{"formula": "Hg4SeSTe2", "sg": "I-4", "xc": "SevenNet-l3i5 (machine-learned potential)", "elastic tensor component C44 [GPa]": 16.87, "Poisson's ratio νH in the Hill approximation": 0.370, "polycrystalline longitudinal elastic wave velocity vl [km/s]": 2.690, "polycrystalline shear wave velocity [km/s]": 1.221, "θD from elastic constants [K]": 128.2}
{"formula": "tetragonal Au2 La1 Li2", "sg": "I4/mmm", "xc": "MACE-MPA-0 (machine-learned potential)", "elastic tensor component C44 [GPa]": 16.59, "Poisson's ratio νH in the Hill approximation": 0.338, "polycrystalline longitudinal elastic wave velocity vl [km/s]": 2.839, "polycrystalline shear wave velocity [km/s]": 1.405, "θD from elastic constants [K]": 168.9}